PBEsol run on ZnPb5Se6 (C2/m) finished: volume = 26.7 Å³/atom
GW (G0W0 from r2SCAN) run on CsYIn2I4Br2 (P1), uniaxial strain ∥ [001]: -1% finished: calculated smallest direct gap = 4.068 eV
PBEsol run on Rh3Zn2Sb (P-3m1), uniaxial strain ∥ [11-20]: +3%, transverse dimensions constant (remark: without LO-TO splitting) finished: highest zone-center phonon = 201 cm-1
r2SCAN run on YSc4AlN6 (P-3m1) finished: bulk modulus = 208 GPa
r2SCAN run on ilmenite-type MgTiO3, uniaxial strain ∥ [0001]: -1.5% finished: energy relative to the unstrained cell = 1.959 meV/atom, uniaxial stress, positive in tension = -3.778 GPa
LDA run on Cr5S4 (I4/m), using the V5S4 cell parameters finished: density of states within about 0.2 eV of the Fermi level = 1.042 states/eV per atom, spin polarisation near the Fermi level = 23.18 %, largest spin moment on one atom = 1.189 μB
B3LYP run on half-Heusler ScRhTe finished: calculated band gap = 1.50 eV
HSE06 run on NbTaW2Si2 (Fmm2) finished: density of states within about 0.2 eV of the Fermi level = 0.547 states/eV per atom, shear modulus (Hill average) = 121.0 GPa, Young's modulus (Hill average) = 314.4 GPa, Poisson's ratio (Hill average) = 0.299, longitudinal speed of sound in a polycrystal = 5.753 km/s, transverse speed of sound in a polycrystal = 3.079 km/s
PBEsol run on AgAlS2 (P3m1), +1% biaxial strain parallel to (10-10), zero out-of-plane strain finished: energy relative to the unstrained cell = 2.314 meV/atom, mean in-plane stress, positive in tension = 2.124 GPa
rev-vdW-DF2 run on Co3Al (I4/mmm) finished: magnetic moment = 0.96 μB/atom
PBEsol run on Sc6AlN7 (I4/mmm) finished: shear modulus (Hill average) = 166.5 GPa, Young's modulus (Hill average) = 396.9 GPa, elastic constant C11 = 438.6 GPa, elastic constant C12 = 85.09 GPa, elastic constant C13 = 115.4 GPa, elastic constant C33 = 422.7 GPa
PBEsol0 run on SnPbGe3Si3 (Pm), biaxially strained by +0.8% in the (001) plane finished: volume = 24.5 Å³/atom
PET-OMAD-S (machine-learned potential) run on Cs3K2AgSb2 (R-3m) (remark: without LO-TO splitting) finished: highest zone-center phonon = 176 cm-1
PBEsol run on In2GaAsSb2 (P-4m2) finished: formation energy = -0.11 eV/atom
HSE06 run on Au2SnSb2 (C2/m) finished: volume = 24.0 Å³/atom
HSE06 run on Ir2AuZn3 (Cmmm) finished: lowest optical phonon at the zone centre (negative if imaginary) = 71.07 cm⁻¹